DFT results

1. N7NpPa3 (#63): r2SCAN calculated least direct gap 1.37 eV, calculated band gap with spin-orbit coupling 1.16 eV
2. Cs2LiCmCl6 (#225): r²SCAN+rVV10 energy of formation -2.5 eV per atom
3. BaGaIn2Pd2 (#123): r2SCAN (remark: metallic, and in good metals electrons carry most of the heat) bulk over shear modulus 2.30, longitudinal sound speed 3.61 km/s, transverse sound speed 1.90 km/s, mean sound speed 2.12 km/s, Debye temperature 218 K, minimum lattice thermal conductivity 0.49 W/(m K)
4. C6H13Cl2NO2PtS (P-1): r²SCAN+rVV10 electrons per atom (filled shells, Cl 3p) 5.5, band centre from the valence band top (filled shells, Cl 3p) -1.52 eV
5. Li2CaNpCl8 (P-1): r²SCAN+U calculated band gap 2.3 eV
6. Rb2VF5 (P4/mmm): r²SCAN+U field gradient Vzz (Rb) 3.53 ×10²¹ V/m², field gradient's asymmetry (Rb) 0.11, quadrupole coupling size (Rb) 11.4 MHz, highest NQR line (Rb) 5.71 MHz, field gradient Vzz (V) -6.50 ×10²¹ V/m², field gradient's asymmetry (V) 0.00
7. Ga3Sn (Fm-3m): r2SCAN interband ε2 (3 eV) 4.3, interband ε2 (5 eV) 0.87
8. BiBr6Cs2In (#14): r²SCAN+rVV10 electron mass (at 12° from the normal to the bc plane) 0.37 m_e, electron mass (at 12° from c) 0.42 m_e, electron mass (along b) 0.53 m_e